In_5 on W(110)-(2×1)-O (0.5 ML, threefold hollow sites) (most stable isomer lying flat on the surface) was studied in r²SCAN+rVV10 (remark: the flat form isn't level), where its shortest In-In distance within the cluster equals 3.07 Å, its shortest distance to a surface O atom equals 2.28 Å, its net Bader charge on the cluster equals 1.61 e, its net Hirshfeld spin moment on the cluster equals 0.0 μB and its adhesion energy against the free cluster frozen in this shape (positive if bound) equals 8.64 eV.